Calculated properties

We ran ωB97M-V//ωB97X-D3(BJ) on RhF6 + Ga(CH3)3 → Rh(CH3)F5 + Ga(CH3)2F (gas-phase ligand exchange) (remark: not checked against measurements; one step's saddle wasn't found in DFT) and found that its transition-state enthalpy at 298 K relative to the separated reactants, quartet path, step 1 of 2 is -336.2 kJ/mol. We ran r2SCAN-D4//ωB97X-D3(BJ) on the gas-phase protolysis Ru(CH3)Cp(CO)2 + HBr → RuCpBr(CO)2 + CH4 (remark: the same calculation in ωB97M-V missed its lab check on activation energies) and found that its ΔH_TS (298 K, singlet, step 2 of 2, vs. separated reactants) is 44.7 kJ/mol.